Simulation summary

According to SevenNet-l3i5 (machine-learned potential), carbon incorporated on the nitrogen sublattice (next to 1 Al and 5 Sc) in ordered Sc0.75Al0.25N (Cmmm) (1 in 16) has a substitution energy of 3.2 eV.
At the r²SCAN level, silicon incorporated on the aluminum sublattice (site 2 of 3) in ordered Ga0.5Al0.5N (P3m1) (1 in 12) shows a substitution energy of 3.1 eV.
At the SevenNet-0 (machine-learned potential) level, boron incorporated on the carbon sublattice (next to 2 Hf and 4 Ti) in ordered Hf0.5Ti0.5C (P4/mmm) (1 in 16) shows a substitution energy of 1.0 eV.
According to SevenNet-0 (machine-learned potential), As substituting for Si (site 2 of 2) in Ge5Si (P3m1) (1 in 6) has a substitution energy of 0.1 eV.
At the LDA level, cadmium incorporated on the tin sublattice (site 1 of 2) in Zr-Ag-Sn compound ZrAg5Sn2 (Pmm2) (1 in 8) (remark: doubtful: it includes the strain energy of another functional's geometry) shows a substitution energy of 0.0 eV.
According to GGA-PBE, manganese incorporated on the cobalt sublattice in Y-Co-Ga compound YCoGa5 (P4/mmm) (1 in 4) has a substitution energy of 0.7 eV.
At the GGA-PBEsol level, Zn substituting for Al (site 4 of 5) in WMoAl10 (P312) (1 in 30) shows a substitution energy of 0.5 eV.
According to rSCAN, tellurium incorporated on the phosphorus sublattice in diiridium phosphide (Ir2P) (Fm-3m) (1 in 8) (remark: doubtful: it includes the strain energy of another functional's geometry) has a substitution energy of 3.0 eV.
At the SevenNet-l3i5+D3(BJ) (machine-learned potential) level, Mg substituting for Al (site 2 of 4) in InGaAl2N4 (Cm) (1 in 8) shows a substitution energy of 2.3 eV.
According to optB88-vdW, nitrogen incorporated on the selenium sublattice (next to 3 Nb) in WNbS2Se2 (P3m1) (1 in 8) has a substitution energy of 0.6 eV.
According to LAK, hafnium incorporated on the thorium sublattice in thorium hexaboride (ThB6) (Pm-3m) (1 in 4) (remark: doubtful: it includes the strain energy of another functional's geometry) has a substitution energy of 3.2 eV.
According to MACE-MPA-0+D3(BJ) (machine-learned potential), Sb substituting for S (site 5 of 5) in Sn4S5Se3 (P1) (1 in 10) has a substitution energy of 1.6 eV.
According to revPBE+D3(BJ), S substituting for As in In2PAs (P-4m2) (1 in 8) (remark: doubtful: it includes the strain energy of another functional's geometry) has a substitution energy of -0.2 eV.
At the GGA-PBEsol level, carbon incorporated on the nitrogen sublattice (next to 6 Nb) in ordered Ta0.25Nb0.75N (P-6m2) (1 in 16) shows a substitution energy of 1.9 eV.
According to WC, phosphorus incorporated on the oxygen sublattice in titanium(IV) oxide-II (Pbcn) (1 in 16) (remark: doubtful: it includes the strain energy of another functional's geometry) has a substitution energy of 6.4 eV.
According to MACE-MPA-0 (machine-learned potential), cobalt incorporated on the zinc sublattice in Zn2C (zinc carbide) (Pnnm) (1 in 16) has a substitution energy of -0.1 eV.